wurtzite SiGe (P63mc) by LDA -> V/N 20.6 Å^3/atom